Calculated properties

SiH2I2(ads) → SiHI2(ads) + H(ads) on Si-terminated tetragonal MoSi2(112) was studied in rev-vdW-DF2, where its Si-H distance in the transition state (breaking bond) equals 1.58 Å, its magnitude of the transition state's imaginary frequency (rigid slab) equals 162 cm-1, its net Bader charge on the adsorbate in the transition state equals -0.13 e and its zero-point correction to the forward barrier equals -0.07 eV.

SiH3OC(CH3)(CHC(CH3)(O))* → SiH2OC(CH3)(CHC(CH3)(O))* + H* on Ir(211) was studied in rev-vdW-DF2 (remark: it probably has a faster way to split; the saddle is mainly another motion than the bond's breaking), where its Si-H distance in the transition state (breaking bond) equals 1.59 Å, its magnitude of the transition state's imaginary frequency (rigid slab) equals 39 cm-1, its net Bader charge on the adsorbate in the transition state equals -0.24 e and its zero-point correction to the forward barrier equals -0.04 eV.

Within rev-vdW-DF2, the elementary step SiHCl2* → SiCl2* + H* over the silicon-terminated (021) facet of C49-phase TiSi2 (axis convention a < c < b) is found to have a Si-H distance in the transition state (breaking bond) of 2.22 Å, a magnitude of the transition state's imaginary frequency (rigid slab) of 247 cm-1, a net Bader charge on the adsorbate in the transition state of -0.80 e and a zero-point correction to the forward barrier of -0.08 eV.

Within rev-vdW-DF2, *Si3H8 → *SiH3SiHSiH3 + *H on NbSi2(10-12) (Si-terminated) (remark: it probably has a faster way to split) is found to have a Si-H distance in the transition state (breaking bond) of 1.58 Å, a magnitude of the transition state's imaginary frequency (rigid slab) of 265 cm-1, a net Bader charge on the adsorbate in the transition state of -1.17 e and a zero-point correction to the forward barrier of -0.05 eV.

Within rev-vdW-DF2, the reaction SiHCl2* → SiCl2* + H* on Si-terminated ZrSi2(021) (axes c < a < b) (remark: the barrier may be too low, as DFT didn't follow the whole path) is found to have a Si-H distance in the transition state (breaking bond) of 2.02 Å, a magnitude of the transition state's imaginary frequency (rigid slab) of 597 cm-1, a net Bader charge on the adsorbate in the transition state of -0.71 e and a zero-point correction to the forward barrier of -0.10 eV.

Within rev-vdW-DF2, *SiH2F2 → *SiHF2 + *H on TaSi2(10-12) (Si-terminated) is found to have a Si-H distance in the transition state (breaking bond) of 2.10 Å, a magnitude of the transition state's imaginary frequency (rigid slab) of 540 cm-1, a net Bader charge on the adsorbate in the transition state of -0.79 e and a zero-point correction to the forward barrier of -0.07 eV.

Within rev-vdW-DF2, SiH2_ad → SiH_ad + H_ad on PtSi (011) (Si-terminated, axes b < a < c) is found to have a Si-H distance in the transition state (breaking bond) of 1.89 Å, a magnitude of the transition state's imaginary frequency (rigid slab) of 478 cm-1, a net Bader charge on the adsorbate in the transition state of 0.08 e and a zero-point correction to the forward barrier of -0.10 eV.

the surface reaction SiH2Cl2_ads → SiHCl2_ads + H_ads on CoSi(100), Co/Si termination was studied in rev-vdW-DF2 (remark: it probably has a faster way to split), where its Si-H distance in the transition state (breaking bond) equals 2.65 Å, its magnitude of the transition state's imaginary frequency (rigid slab) equals 380 cm-1, its net Bader charge on the adsorbate in the transition state equals -0.40 e and its zero-point correction to the forward barrier equals -0.07 eV.

Within rev-vdW-DF2, the reaction SiH3F* → SiH2F* + H* on Si-terminated Mo5Si3(110) (remark: the barrier may be too low, as DFT didn't follow the whole path; it probably has a faster way to split) is found to have a Si-H distance in the transition state (breaking bond) of 1.90 Å, a magnitude of the transition state's imaginary frequency (rigid slab) of 150 cm-1, a net Bader charge on the adsorbate in the transition state of -0.43 e and a zero-point correction to the forward barrier of -0.04 eV.

Within rev-vdW-DF2, the elementary step SiH4* + * → SiH3* + H* on Cu(111) is found to have a Si-H distance in the transition state (breaking bond) of 1.95 Å, a magnitude of the transition state's imaginary frequency (rigid slab) of 544 cm-1, a net Bader charge on the adsorbate in the transition state of -0.08 e and a zero-point correction to the forward barrier of -0.06 eV.

the reaction Si3H8* + F* → SiH3SiH2SiH2* + HF* on Si-terminated Mo3Si(110) was studied in rev-vdW-DF2, where its Si-H distance in the transition state (breaking bond) equals 2.17 Å, its H-F distance in the transition state (forming bond) equals 1.16 Å, its magnitude of the transition state's imaginary frequency (rigid slab) equals 801 cm-1, its net Bader charge on the adsorbate in the transition state equals -0.76 e and its zero-point correction to the forward barrier equals -0.09 eV.

the surface step SiH4(ads) → SiH3(ads) + H(ads) on CsCl-structured RuSi(110) with mixed Ru/Si termination was studied in rev-vdW-DF2 (remark: it probably has a faster way to split), where its Si-H distance in the transition state (breaking bond) equals 3.26 Å, its magnitude of the transition state's imaginary frequency (rigid slab) equals 485 cm-1, its net Bader charge on the adsorbate in the transition state equals -0.01 e and its zero-point correction to the forward barrier equals -0.07 eV.